Computed values

According to PBEsol, Cd₃Mg₂SeTe₄ [I4̄m2] has an incompressibility of 41 GPa.
According to vdW-DF3-opt2, ordered Sn₀.₅Ge₀.₅Pb₂ [P3m1] has a volume of 37.4 A^3/atom.